First-principles data

| Compound | Symmetry | Method | G_VRH [GPa] | VRH Young's modulus [GPa] | Stiffness matrix element C11 [GPa] | Stiffness matrix element C12 [GPa] | Stiffness matrix element C13 [GPa] | Stiffness matrix element C33 [GPa] |
|---|---|---|---|---|---|---|---|---|
| HfTi4ZrN6 | P4/mmm, tetragonal | PET-OMAD-S (machine-learned potential) | 149.8 | 374.4 | 455.2 | 211.0 | 99.83 | 512.6 |